First-principles data

Li3Pd4Pb in P4/mmm by phonons alone in PBEsol, at 300 K → electron λ_mfp(300 K) 18.8 nm
MgIrZn2 in Fm-3m by DFT-r2SCAN → calculated density 10.00 g/cm3, decomposition energy (negative if stable) 60 meV atom⁻¹, E_coh 3.25 eV/atom, N(EF) 0.36 per eV per atom
RaSr2Ca in Fm-3m by DFT-r2SCAN → E_f 0.0 eV/atom
LiScTeSe in P3m1 by r2SCAN+rVV10, harmonic → phonon cut-off frequency from r2SCAN including dispersion interactions 429 cm^-1, r²SCAN minimum phonon frequency (negative if imaginary, otherwise set to 0) 0 cm^-1, r2SCAN wavenumber of the lowest Γ-point optical phonon (negative when imaginary) 95 cm^-1